{"formula": "hydroxylated wurtzite ZnO(0001) surface with 5.6 OH per nm² in bridge sites", "case": "surface Zn atom (bonded to 4 O; 1.3 Å below the adsorbate-free surface's top heavy atom; one of 3 alike) beside the adsorbed product of the step O-H* + InEt3 → O-InEt2* + C2H6, θ = 0.92 nm⁻²", "xc": "PBEsol ΔSCF on r2SCAN+rVV10 geometries", "remark": "its lab check passed, but had no case like this; the slab has an unscreened polarization field; the slab's own field lowers the top's lines by roughly 0.2 eV against the substrate's; its calibration, in a metal, may not carry over; the product may have lower forms", "Zn 2p3/2 core-level binding energy (CLBE, from the surface's pre-adsorption vacuum level, aligned to one measured peak) [eV]": 1024.57}